crystal, system, theory, remark, ¹⁷O QCC (C_Q) [MHz], asymmetry η_Q of the quadrupole coupling tensor
amorphous InGaZnO4, "O atom (bonded to 1 In, 1 Ga and 1 Zn; 2.85 Å from the defect) at an O vacancy holding two H (charge +2; as one H on metal and a hydroxyl; the missing O was bonded to 2 In, 1 Ga and 1 Zn; nearest metals In at 2.0 Å, Zn at 2.1 Å, Ga at 2.3 Å, In at 2.8 Å and Zn at 3.2 Å)", DFT (r2SCAN), such values missed their lab check; a learned potential made the glass, 4.89, 0.54